Simulation summary

TiTaMoRu (P4mm, no. 99) by r2SCAN meta-GGA => CIE L* 82, CIELAB a* 0.00, b* value 4, chroma C* 4
SrAl2 (P4/nmm) by r2SCAN meta-GGA => CIE L* 83, CIELAB a* -2, b* value 3, chroma C* 4
ordered Mg0.5Zn2.5Ni2 (P4/mmm, no. 123) by r2SCAN meta-GGA => CIE L* 79, CIELAB a* 2, b* value 11, chroma C* 12
CaIrIn3Ga (Pmma) by r2SCAN meta-GGA => CIE L* 82, CIELAB a* 0.00, b* value 1, chroma C* 1
TaFeNiRu (Pmmm) by r2SCAN meta-GGA => CIE L* 83, CIELAB a* 0.00, b* value 0.00, chroma C* 0.00
Sc3Co2Si7 (Cmmm, no. 65) by r2SCAN meta-GGA => CIE L* 78, CIELAB a* 2, b* value 2, chroma C* 3
TiZnGaAl (Pmmm, no. 47) by r2SCAN meta-GGA => CIE L* 77, CIELAB a* -4, b* value 2, chroma C* 4
Ti2In2C (R-3m, no. 166) by r2SCAN meta-GGA => CIE L* 79, CIELAB a* 1, b* value 0.00, chroma C* 1
Y6BiAs3P2 (C2/m, no. 12) by r2SCAN+rVV10 => CIE L* 66, CIELAB a* 1, b* value 0.00, chroma C* 1
A15 Ti3Hg (Pm-3n, no. 223) by r2SCAN meta-GGA => CIE L* 82, CIELAB a* 0.00, b* value 9, chroma C* 9
Ag2Au4In3 (C2/m, no. 12) by r2SCAN meta-GGA => CIE L* 90, CIELAB a* -1, b* value 1, chroma C* 2
silver antimony selenide (Cm, no. 8) by r2SCAN+rVV10 => CIE L* 80, CIELAB a* -2, b* value 10, chroma C* 10